Calculated properties

At the r2SCAN+rVV10 level, a slab model of the antipolar orthorhombic Pbca Hf0.5Zr0.5O2 (001) surface (free-standing, 6 cation layers) (indexed on a 10.0 × 5.2 × 5.1 Å cell, Hf and Zr in alternate planes, bare, doped with 1 Si for Hf per 53 Å² cell, dopants in the middle layers) (remark: not checked against measurements) shows an average effective coordination number (ECN) of silicon atoms of 4.9, a mean Si–ligand bond length of 1.778 Å, an average net Bader charge per Si atom of 3.20 e and a mean Δ(bond vector) far from dopants of 0.05 Å.
According to r2SCAN+rVV10, a freestanding (010)-oriented ZrO2 thin film 6 cation layers thick, cut from the ferroelectric orthorhombic Pca2_1 phase (P ∥ c, bare 2×1 surface cell (54 Å²), 1 Si_Zr in the middle of the film) (remark: not checked against measurements) has an average effective coordination number (ECN) of silicon atoms of 4.9, a mean Si–ligand bond length of 1.737 Å, an average net Bader charge per Si atom of 3.21 e and a mean Δ(bond vector) far from dopants of 0.16 Å.